Simulation summary

DFT-r2SCAN predicts that the (100) monoclinic ordered MgSe$_{0.4}$Te$_{0.6}$ surface [C2/m, monoclinic] (d$_{slab}$ = 13.7 Å) has a calculated bandgap energy of 1.76 eV.
PET-OMat-S (machine-learned potential) predicts that Ti2CrN3 [Immm] has an isotropic shear modulus μ (Hill approximation) of 132.2 GPa, an aggregate Young's modulus Y (VRH) of 335.2 GPa, a Hill-averaged Poisson ratio of 0.268, a speed of sound (longitudinal, polycrystalline) of 8.605 km/s, a polycrystalline transverse sound velocity of 4.843 km/s and a Debye temperature derived from elastic moduli of 762.3 K.
SevenNet-0 (machine-learned potential) predicts that a neutral As-on-In antisite defect (AsIn) in CuPt-ordered In$_{0.5}$Ga$_{0.5}$As [R3m, rhombohedral] (28 atoms per supercell, pure elements as reference) has a defect formation energy of 0.96 eV.
DFT-PBEsol predicts that substitutional Au on the Mg site (AuMg) in rhombohedral ordered Mg$_{0.5}$Cd$_{0.5}$Sn$_{0.5}$Si$_{0.5}$O$_{3}$ [R3, rhombohedral] (site fraction 1/4) has a cell length a of 5.161 Å, a c of 14.27 Å, an average nearest-neighbor distance at the 6-coordinate dopant site of 2.310 Å and a volume change per atom of 3.232 %.
MACE-MPA-0 (machine-learned potential) predicts that orthorhombic MnAs [Pnma, orthorhombic] has a mean atomic volume of 14.6 Å³ per atom.
DFT-HSE06 predicts that neutral interstitial O ($\mathrm{O_{i}}$) in monoclinic ordered BiSbSe$_{1.5}$Te$_{1.5}$ [Cm, monoclinic] (30-site supercell) has a calculated maximum bandgap in the neighbourhood of the Fermi energy of 0.587 eV and a calculated gap between the highest occupied and lowest unoccupied levels of 0.587 eV.
DFT-PBEsol gives substitutional Ga on the Si site (GaSi) in CrB-type CaSi (x_Ga = 25%) a cell length a of 4.463 Å, a cell length b of 10.76 Å, a c of 3.952 Å and a volume change per atom of 2.810 %.
DFT-PBE predicts that cubic MnRe$_{3}$Ni$_{8}$In$_{4}$ [Pm$\bar{3}$m, cubic] has a total magnetic moment per atom of 0.44 μB per atom.